According to B2GP-PLYP-D3(BJ)//ωB97X-D3(BJ), the gas-phase dissociative electron attachment e⁻ + GaMe(NH2)2 → Ga(NH2)2 + CH3⁻ (remark: not checked against measurements) has a 0 K thermochemical threshold energy of 3.37 eV.
At the B2GP-PLYP-D3(BJ)//ωB97X-D3(BJ) level, the gas-phase dissociative electron attachment e⁻ + SiEt3Cl → SiEt2Cl⁻ + C2H5 (remark: not checked against measurements) shows a 0 K thermochemical threshold energy of 2.19 eV.
According to B2GP-PLYP-D3(BJ)//ωB97X-D3(BJ), the gas-phase dissociative ionization e⁻ + Hf(EtCp)(NMe2) → Hf(EtCp)⁺ + NMe2 + 2 e⁻ (remark: not checked against measurements; a ground state's spin is unsure) has a 0 K thermochemical threshold energy of 9.77 eV.
According to r²SCAN-D4//ωB97X-D3(BJ), the gas-phase ion-pair formation e⁻ + ZnMe(NC4H8) → ZnMe⁻ + NC4H8⁺ (rearranged) + e⁻ (ligand: pyrrolidino) (remark: not checked against measurements) has a 0 K thermochemical threshold energy of 7.36 eV.
At the CCSD(T)//ωB97X-D3(BJ) level, the gas-phase dissociative ionization e⁻ + BF2(NH3) → BF(NH3) + F⁺ + 2 e⁻ (remark: not checked against measurements; a ligand is only loosely held, with no true bond) shows a 0 K thermochemical threshold energy of 22.75 eV.
At the ωB97M-V//ωB97X-D3(BJ) level, the process CuCl$_2$(g) + e⁻ → CuCl(g) + Cl⁺(g) + 2e⁻ (remark: not checked against measurements; the double hybrid and the other functionals disagree) shows a 0 K thermochemical threshold energy of 15.52 eV.
At the r²SCAN-D4//ωB97X-D3(BJ) level, formation of rearranged RuI$_2$(CO)$_3$⁺ from RuI$_2$(CO)$_4$ by electron impact in the gas phase (other products: CO + 2e⁻) (remark: not checked against measurements) shows a 0 K thermochemical threshold energy of 9.56 eV.
According to B2GP-PLYP-D3(BJ)//ωB97X-D3(BJ), the gas-phase dissociative ionization e⁻ + SnH2(OMe) → SnH(OMe)⁺ + H + 2 e⁻ (remark: not checked against measurements) has a 0 K thermochemical threshold energy of 9.90 eV.
At the r²SCAN-D4//ωB97X-D3(BJ) level, the gas-phase ion-pair formation e⁻ + ZnEt(NCO) → ZnEt⁺ + NCO⁻ + e⁻ (remark: not checked against measurements) shows a 0 K thermochemical threshold energy of 8.15 eV.
At the CCSD(T)//ωB97X-D3(BJ) level, the gas-phase dissociative ionization e⁻ + AlF3(SMe2) → AlF3⁺ + Me2S + 2 e⁻ (remark: not checked against measurements) shows a 0 K thermochemical threshold energy of 15.82 eV.
According to B2GP-PLYP-D3(BJ)//ωB97X-D3(BJ), the gas-phase dissociative electron attachment e⁻ + Ta(O)Me2 → Ta(O)Me + CH3⁻ (remark: not checked against measurements) has a 0 K thermochemical threshold energy of 3.40 eV.
According to ωB97M-V//ωB97X-D3(BJ), the gas-phase dissociative ionization e⁻ + CF3OCF3 → CF3OCF2 + F⁺ + 2 e⁻ (parent molecule: bis(trifluoromethyl) ether) has a 0 K thermochemical threshold energy of 22.87 eV.
At the PBE0-D3(BJ)//ωB97X-D3(BJ) level, SOBr⁺ formation from gas-phase SO$_2$Br (e⁻ + SO$_2$Br → SOBr⁺ + O + 2e⁻) (remark: not checked against measurements) shows a 0 K thermochemical threshold energy of 13.20 eV.
According to B2GP-PLYP-D3(BJ)//ωB97X-D3(BJ), the gas-phase dissociative ionization e⁻ + Cr(acac)3 → Cr(acac)2⁺ + acac + 2 e⁻ (acac: acetylacetonato) (remark: not checked against measurements) has a 0 K thermochemical threshold energy of 9.96 eV.
At the B2GP-PLYP-D3(BJ)//ωB97X-D3(BJ) level, Al(OH2)⁺ formation from gas-phase AlCl(OH2) (e⁻ + AlCl(OH2) → Al(OH2)⁺ + Cl + 2e⁻) (remark: not checked against measurements) shows a 0 K thermochemical threshold energy of 10.14 eV.
At the PBE0-D3(BJ)//ωB97X-D3(BJ) level, the gas-phase dissociative electron attachment e⁻ + BCl2(Me-amd) → BCl2 + Me-amd⁻ (Me-amd: N,N'-dimethylacetamidinato) (remark: not checked against measurements) shows a 0 K thermochemical threshold energy of 3.68 eV.
According to PBE0-D3(BJ)//ωB97X-D3(BJ), the gas-phase dissociative electron attachment e⁻ + HMe-amd → CH3NC(CH3)NH⁻ + CH3 (parent molecule: N,N'-dimethylacetamidine) (remark: not checked against measurements) has a 0 K thermochemical threshold energy of 1.49 eV.
At the PBE0-D3(BJ)//ωB97X-D3(BJ) level, the gas-phase dissociative ionization e⁻ + Si(NMe2)3(NEtMe) → Si(NMe2)2(NEtMe) + NMe2⁺ + 2 e⁻ (remark: not checked against measurements; a ground state's spin is unsure; the ion is taken intact, though it has a lower isomer) shows a 0 K thermochemical threshold energy of 12.69 eV.
At the ωB97M-V//ωB97X-D3(BJ) level, the gas-phase dissociative ionization e⁻ + SbCl2Br → SbCl2 + Br⁺ + 2 e⁻ (remark: not checked against measurements) shows a 0 K thermochemical threshold energy of 14.40 eV.
According to CCSD(T)//ωB97X-D3(BJ), the gas-phase ion-pair formation e⁻ + GeHF → GeH⁺ + F⁻ + e⁻ (remark: not checked against measurements) has a 0 K thermochemical threshold energy of 9.71 eV.
According to B2GP-PLYP-D3(BJ)//ωB97X-D3(BJ), the electron-impact fragmentation of VBr$_3$ gas into the cation VBr$_2$⁺ and the atomic anion Br⁻ (remark: not checked against measurements; an electronic state is unsure) has a 0 K thermochemical threshold energy of 8.37 eV.
At the B2GP-PLYP-D3(BJ)//ωB97X-D3(BJ) level, the gas-phase dissociative ionization e⁻ + MoCpH2 → MoH2⁺ (rearranged) + Cp + 2 e⁻ (remark: not checked against measurements) shows a 0 K thermochemical threshold energy of 10.60 eV.
At the PBE0-D3(BJ)//ωB97X-D3(BJ) level, PbF$_3$⁻ formation by electron attachment to gas-phase PbF$_4$ with loss of a neutral fluorine atom (remark: not checked against measurements) shows a 0 K thermochemical threshold energy of -1.98 eV.
According to PBE0-D3(BJ)//ωB97X-D3(BJ), BH$_2$⁺ formation from gas-phase BH$_3$ (e⁻ + BH$_3$ → BH$_2$⁺ + H + 2e⁻) (remark: not checked against measurements) has a 0 K thermochemical threshold energy of 12.74 eV.